First-principles data

In₂Al₃P₂As₃ [Cm] by DFT-PBE -> volume 25 Å3/atom
LiAgFe₂O₄ [P2/m] by DFT-PBE -> volume 12 Å3/atom
Ru7Si4 [P-6m2] by MACE-MPA-0 (machine-learned potential) -> volume 14 Å3/atom
Fe3CoNi8 [P2/m], +0.75% uniaxial strain along [001] by DFT-PBE -> volume 11 Å3/atom